{"formula": "Σ17 (530)[001] symmetric tilt grain boundary in CsCl-type RuAl", "xc": "LAK + Landauer transport", "remark": "the same calculation in r2SCAN missed its lab check on pure metals' clean boundaries", "resistance–area product (RA) [fΩ m²]": 1.48, "⟨R⟩, average electron reflection probability [%]": 66.5, "Landauer–Büttiker conductance per unit area [×10¹⁵ S/m²]": 0.4492}
{"formula": "dissociative ionization of gas-phase SeOF4 by electron impact to give SeOF3⁺ + F + 2e⁻", "xc": "r²SCAN-D4//ωB97X-D3(BJ)", "remark": "not checked against measurements", "thermodynamic threshold energy at 0 K [eV]": 13.36}
{"formula": "tantalum adatom on copper (100)", "xc": "r²SCAN+rVV10", "remark": "this method missed its lab check on barriers; functionals disagree on its spin", "ΔE_hop, easy direction [eV]": 0.738, "exchange-mechanism migration barrier of the adatom at the surface [eV]": 0.620}
{"formula": "In-Ga-O in the amorphous phase (In:Ga at. ratio 2:1)", "case": "Ga atom (bonded to 6 O; 3.44 Å from the defect) at an O vacancy (charge +2; the missing O was bonded to 2 In and 2 Ga; nearest metals Ga at 2.2 Å, In at 2.6 Å, In at 2.7 Å, Ga at 2.7 Å and Ga at 3.4 Å)", "xc": "HSE06 on r²SCAN geometries", "remark": "such values missed their lab check; a learned potential made the glass", "⁷¹Ga quadrupole coupling C_Q (eQV_zz/h) [MHz]": 19.0}
{"formula": "atomic fluorine on the bare Ru(10-10) surface", "case": "surface concentration 1.09E14 cm-2", "xc": "rev-vdW-DF2", "shortest bond from adsorbate F to surface Ru [Å]": 2.12}
{"formula": "c-silicon", "case": "Ge–Co defect pair (Ge_{Si}–Co_{i}), charge +1, spin 1, about C2v symmetry, nucleus: Si with 4 Si at 2.35 to 2.36 Å, 4.52 Å from the atom with the most spin, mean of 4 alike", "xc": "PBEsol on HSE06 geometries", "remark": "the isotropic part lacks core polarization", "isotropic HFCC of ²⁹Si [MHz]": -3.31, "²⁹Si anisotropic hyperfine parameter b (with A∥ = a + 2b) [MHz]": -1.03}
{"formula": "amorphous InGaZnO4", "case": "O atom (neighbours Ga at 1.81 Å (which has 4 O), In at 2.06 Å (5 O), In at 2.14 Å (5 O); 2.72 Å from the defect) at interstitial H (charge -1; as H on metal; nearest metals In at 1.8 Å, In at 2.0 Å, Ga at 3.0 Å, Ga at 3.0 Å and In at 3.1 Å)", "xc": "r²SCAN ΔSCF", "remark": "not checked against measurements; a learned potential made the glass; usually not the lowest form at this charge; includes a lasting rearrangement of the glass; without the cell's charged background, about 0.2 eV higher per unit of positive charge", "O 1s core-level binding energy shift relative to the O average in the defect-free film [eV]": -0.38}
{"formula": "4H-silicon carbide", "case": "Zn atom occupying a C lattice site (Zn_{C}), 4H structure, h site of the C sublattice, defect charge -1, 1 unpaired e⁻, 1 × 10^20 defects per cm³, scattering by free carriers omitted, mean over directions", "xc": "r²SCAN + T-matrix and Boltzmann transport", "remark": "this method missed its lab check on dopants that give free carriers; the defect's scattering is probably a little low; leaves out scattering by the defect's spin or reorientation; rough, as its electronic state depends on the k-points", "lattice contribution to thermal conductivity at 300 K including boundary scattering with Lb = 20 nm [W m-1 K-1]": 21.3, "lattice contribution to thermal conductivity at 300 K including boundary scattering with Lb = 100 nm [W m-1 K-1]": 38.9, "lattice contribution to thermal conductivity at 300 K including boundary scattering with Lb = 1000 nm [W m-1 K-1]": 58.2}